Simulation summary

* NbSe$_8$TaY$_2$ (C2): LDA (remark: doubtful: it includes the strain energy of another functional's geometry) energy of mixing from YNbSe4 and YTaSe4 in the C2/c structure -0.171 meV/atom
* (10$\bar{1}$1)-oriented Ir$_4$Rh surface (R$\bar{3}$m), 7.0 Å thick: PBEsol density of states within about 0.2 eV of the Fermi level 1.341 states/eV per atom
* Zr4GaGe7 (C2), Hf substituting for Zr (next to 10 Ge), 1 in 16: r2SCAN density of states within about 0.4 eV of the Fermi level 0.226 states/eV per atom
* (001)-oriented Mg$_3$N$_3$W surface (Cmcm), 8.9 Å thick: vdW-DF3-opt2 (remark: doubtful: it includes the strain energy of another functional's geometry) surface energy 1.17 J/m²
* (101)-oriented AlY$_8$ surface (I4/mmm), 8.7 Å thick: AM05 calculated band gap 0.00 eV
* (100)-oriented perovskite O$_3$RhSm surface, 8.6 Å thick: PBEsol magnetic moment 1.00 μB per atom
* CuIn$_2$Sn$_2$ (C2/c), neutral $\mathrm{v_{Cu}}$ defect, relative to the pure elements, supercell of 30 atoms: HSE06 (remark: doubtful: it includes the strain energy of another functional's geometry) formation energy 0.42 eV
* AgBiCl$_6$Li$_2$ (R3), neutral $\mathrm{Li_{i}}$ defect, relative to the pure elements, supercell of 30 atoms: HSE06 formation energy -1.00 eV
* Rb-K-Zn-Sn compound Rb3KZn2Sn2 (Pm), Cs replacing Rb (Cs_Rb) (site 3 of 3), 1 of 12 replaced: r2SCAN lattice constant a 6.797 Å, lattice constant b 6.627 Å, lattice constant c 7.230 Å, mean distance from the doped site to its 15 nearest neighbours 4.107 Å, change in volume per atom 0.702 %
* HgZn2S3 (P3m1): TM (remark: doubtful: it includes the strain energy of another functional's geometry) formation energy -0.52 eV per atom
* (11$\bar{2}$0)-oriented Al$_2$O$_6$W surface (P$\bar{3}$1m), 4.8 Å thick: LDA (remark: doubtful: it includes the strain energy of another functional's geometry) surface energy 1.67 J/m²
* AcLi$_2$RbSb$_2$ (C2/m): r2SCAN volume 32.3 Å³ per atom